DFT results

DFT-PBE run on rock-salt PbSe(110) surface [Fm-3m], 10.9 Å thick film finished: theoretical band gap = 0.15 eV; vs lab value: bulk PbSe (cubic, Fm-3m): band gap 0.28 eV
PET-OMat-S+D3(BJ) (machine-learned potential) run on GaAl2As2Sb(11-20) surface [P3m1], 4.1 Å thick film finished: specific surface energy = 0.67 J/m2
HSE06@PBE run on GaAlN2(11-20) surface [P3m1], 6.3 Å thick film finished: theoretical band gap = 3.39 eV
DFT-PBE run on Ta2V [I4/mmm] finished: N(E) within ~0.2 eV of E_F = 1.461 states/eV per atom, mean Fermi speed = 4.130 10⁵ m/s
PET-OMAD-S+D3(BJ) (machine-learned potential) run on AlBP2, atomically thin sheet (remark: doubtful: the cell and its end members may not have kept one structure) finished: enthalpy of mixing from the two-dimensional end members BP and AlP of the same structure type = 200.5 meV per atom
DFT-PBEsol run on Sn2Si3CGe4(010) surface [Imm2], 6.0 Å thick film finished: E_vac − E_F = 4.82 eV
SevenNet-l3i5 (machine-learned potential) run on Ge2SiC(11-20) surface [P3m1], 5.4 Å thick film finished: specific surface energy = 0.78 J/m2
DFT-PBEsol run on D019 YAl3, Ga_Al, substituted fraction x = 1/18 finished: a = 6.221 Å, unit cell dimension c = 4.570 Å, average of the 12 shortest interatomic distances from the doping site = 2.993 Å, per-atom volume change ΔV/V_0 = -0.172 %
DFT-PBEsol run on LuYNi2In(010) surface [Amm2], 3.8 Å thick film finished: mean nearest-neighbor separation = 2.486 Å, z_max − z_min of the slab's atomic positions = 2.352 Å, separation of the closest pair of atoms = 2.395 Å
DFT-PBE run on tetragonal scheelite BiVO4, Mg_Bi, substituted fraction x = 1/4 (remark: doubtful: it includes the strain energy of another functional's geometry) finished: energy of substitution = -0.80 eV
DFT-PBE run on Ta2C, slab model of the (10-10) surface, thickness ~8 Å, V replacing the outermost Ta atoms finished: E_vac − E_F = 3.37 eV
DFT-r2SCAN run on Heusler Ni2MnSn(110) surface, 8.4 Å thick film finished: E_vac − E_F = 4.45 eV